Computed values

Calculations on ordered Pd$_5$Se$_{0.5}$S$_{3.5}$ (space group P1, triclinic) with PBEsol yield an average DOS within approximately ±0.4 eV of the Fermi level of 0.425 states/eV per atom.

Calculations on LiMgCu$_{12}$Al$_2$ (space group Imm2, orthorhombic) (under biaxial strain of +1.6% in the (010) plane, other dimensions fixed) with r2SCAN yield an average DOS within approximately ±0.4 eV of the Fermi level of 0.259 states/eV per atom, an E$_{strained}$ − E$_{unstrained}$ of 5.595 meV/atom and a mean in-plane stress σ$_∥$ (positive = tensile) of 4.590 GPa.